gas-phase electron-impact dissociative ionization MoCl + e⁻ → Cl⁺ + Mo + 2e⁻ by PBE0-D3(BJ)//ωB97X-D3(BJ) (remark: not checked against measurements) → thermochemical threshold at 0 K 16.72 eV
gas-phase dissociative ionization e⁻ + ZnCl(Me-amd) → Zn(Me-amd)⁺ + Cl + 2 e⁻, Me-amd: N,N'-dimethylacetamidinato by PBE0-D3(BJ)//ωB97X-D3(BJ) (remark: not checked against measurements) → thermochemical threshold at 0 K 11.18 eV